Task: estimate the r²SCAN+rVV10 result for ordered Zr₀.₅Ti₁.₅As in No. 107.
Answer: formation energy -1.02 eV per atom

Task: estimate the rev-vdW-DF2 result for the niobium telluride Nb₂Te in No. 129.
Answer: formation energy -0.27 eV per atom

Task: estimate the r2SCAN result for the nickel palladium germanide Ni₇PdGe₈ in No. 2.
Answer: formation energy -0.27 eV per atom

Task: estimate the r2SCAN result for the lead zirconium oxide PbZrO₄ in No. 88.
Answer: formation energy -2.31 eV per atom

Task: estimate the HSEsol result for the tin niobium oxide SnNbO₄ in No. 8.
Answer: formation energy -2.22 eV per atom

Task: estimate the r2SCAN result for intermetallic TbFe₆Al₆ in No. 71.
Answer: formation energy -0.33 eV per atom

Q: What does r2SCAN give for the titanium germanide TiGe in No. 198 (no spin)?
A: The formation energy is -0.46 eV per atom.

Q: What does r2SCAN give for HfAs in P213?
A: The formation energy is -0.96 eV per atom.

Task: estimate the HSE06 result for barium metaniobate in No. 55.
Answer: formation energy -2.96 eV per atom

Task: estimate the HSE06 result for ordered CdTe₀.₂₅S₀.₇₅ in No. 160.
Answer: formation energy -0.69 eV per atom

Task: estimate the r2SCAN result for intermetallic Sr₂PdAl₂ in No. 15.
Answer: formation energy -0.49 eV per atom

Task: estimate the r2SCAN result for the manganese aluminum silicide MnAl₂Si in No. 14.
Answer: formation energy -0.16 eV per atom